formula & system & method & remark & vertical ionisation energy (VIE) [eV] \\
\hline
gaseous GaMe(NH2)2 & name: diamido(methyl)gallium & CCSD(T)//ωB97X-D3(BJ) & - & 9.01 \\
gaseous (CH2SiH3)2 & name: 1,4-disilabutane & r2SCAN-D4//ωB97X-D3(BJ) & this method's mean absolute error is over its lab check's limit & 9.75 \\